First-principles data

With r²SCAN, we obtain for Al₂GaB₂P₅ (Cm) an E_f of -0.41 eV/atom.